1. amorphous HfO2 with 6.7 OH per nm², reaction [C6H6N]* + Hf(OtBu)4 → OtBu* + [C6H6N]Hf(OtBu)3 (Hf(OtBu)4 = tetrakis(tert-butoxo)hafnium) at a full inhibitor layer of aniline (bound by aniline + OH* → C6H6N* + H2O; 4.2 per nm²), less one molecule per cell,, 1.19 nm² cell, gas at 10 Pa: transition-state theory on HSE06-D3(BJ)//r2SCAN+rVV10 (remark: not checked against measurements; an unconfirmed saddle; crowded by its periodic images; one patch of a glass that a learned potential made; with estimated vibrations) log10 of the first-order rate constant for reaction of the adsorbed species, in s⁻¹, at 250 °C -9.4
2. bond scission of adsorbed CH3O that gives CH3* and O* on molybdenum (110): rev-vdW-DF2 (remark: this method missed its lab check; a stray imaginary mode, so a lower structure may lie near) forward barrier Ea,fwd, referenced to the adsorbed reactant 1.20 eV
3. Mg and Ti co-doped wurtzite GaN (16.7% and 16.7% of cation sites, respectively), (0001) film at 0% biaxial strain, one quasi-random Ga32Mg8Ti8N48 cell: r2SCAN+rVV10 effective coordination number of N 3.9, average bond length of N 1.957 Å
4. zinc-blende Al0.75Sc0.25N doped with 12.5% Mg on the cation sublattice and compensated by 4.17% vacancies on the N sublattice, stress-free, one quasi-random Al30Sc12Mg6N46 cell: r2SCAN+rVV10 average Bader charge of Al 2.47 e, average Bader charge of Sc 1.86 e, average Bader charge of Mg 1.66 e, average Bader charge of N -2.31 e
5. amorphous ZrO2, one H2O molecule, at one cell's lowest site, centred 2.1 Å from the nearest atom of the undisturbed glass, closest contact H to O 1.40 Å, at rest: r2SCAN+rVV10 (remark: a learned potential made the glass; for the intact gas, which may also react with the glass) largest harmonic wavenumber of the guest species with the host immobilized 3240 1/cm, harmonic vibrational frequency of the guest's 2nd highest mode with the glass atoms frozen 2350 1/cm, 3rd largest harmonic wavenumber of the guest species with the host immobilized 1660 1/cm, 4th highest harmonic frequency from the guest-only partial Hessian 1000 1/cm, 5th highest harmonic frequency from the guest-only partial Hessian 930 1/cm, 6th highest harmonic frequency from the guest-only partial Hessian 740 1/cm
6. O at an interstitial site in amorphous In-Ga-Zn oxide (In:Ga:Zn = 2:1:1 at. ratio), charge -2, as an oxide ion, with O bonded to Zn at 2.02 Å, Ga at 2.04 Å, In at 2.12 Å, In at 2.44 Å: r2SCAN meta-GGA (remark: a learned potential made the glass) maximum harmonic wavenumber ν̃_max of the defect atoms, host held fixed 554 1/cm, atoms-in-molecules (AIM) charge on that oxygen atom -1.33 e
7. amorphous InGaZnO_x (In/Ga/Zn molar ratio 5/1/6), Ga atom (neighbours O at 1.86, 1.87 and 1.88 Å; nearest metal Zn at 2.79 Å; 1.86 Å from the defect) with the most spin in its sphere at an O vacancy (charge +1; the missing O was bonded to 1 In, 1 Ga and 1 Zn; nearest metals Zn at 1.7 Å, Ga at 1.9 Å, In at 2.7 Å, Zn at 3.3 Å and Zn at 3.3 Å): r2SCAN meta-GGA (remark: not checked against measurements; a learned potential made the glass; it may ionize in a larger cell; this method's Ga and In couplings were 30 to 70% too small in two measured radicals; the isotropic part lacks core polarization; this form is never the stable one in HSE06) isotropic ⁶⁹Ga hyperfine interaction A_iso 1457 MHz, smallest-magnitude ⁶⁹Ga A-tensor principal value 1400 MHz, gallium-69 principal hyperfine parameter A of intermediate magnitude 1402 MHz, principal ⁶⁹Ga HFCC (largest in magnitude) 1569 MHz
8. 3-layer stack of WSi2N4 in AbBcBbA BcCaCcB CaAbAaC stacking, sites lettered from the bottom, anions in capitals: DFT-LDA (remark: not checked against measurements; the LDA lacks long-range dispersion) interlayer binding energy per unit area per interface 9.75 meV/Å^2
9. InGaZnO4 (amorphous, low density, 5.53 g/cm³), O atom (bonded to 1 In and 2 Ga at 1.80 to 2.17 Å), defect-free, quenched sample 5: r2SCAN meta-GGA (remark: such values missed their lab check; a learned potential made the glass) C_Q(¹⁷O) 5.18 MHz, quadrupolar asymmetry parameter ηQ 0.70
10. exchange reaction ScCl3(g) + Al(C2H5)3(g) → Sc(C2H5)Cl2(g) + Al(C2H5)2Cl(g): r2SCAN-D4//ωB97X-D3(BJ) (remark: not checked against measurements) enthalpy of reaction at 298 K 19.1 kJ mol⁻¹
11. aqueous conversion of [CrF2(OH)2(H2O)2]⁻ (octahedral, quartet) to [CrF2(OH)2(H2O)]⁻ (square pyramidal, quartet), balanced by liquid water: r2SCAN-D4/SMD//B3LYP-D4 with no outer waters (remark: not checked against measurements) ΔG⦵ at 25 °C 28.9 kJ mol⁻¹
12. H-terminated Si(100)-(2×1) (one H per dimer atom), band of the umbrella of CH3 bonded to Si (3 modes per cell) at the reacting site after the step Si-H* + SiMe3Cl → Si-SiMe3* + HCl, 1.2 nm² cell: r2SCAN+rVV10 (remark: the product may have lower forms) harmonic vibrational frequency of the band's lowest mode 1254 1/cm, harmonic wavenumber of the highest mode in the band 1266 1/cm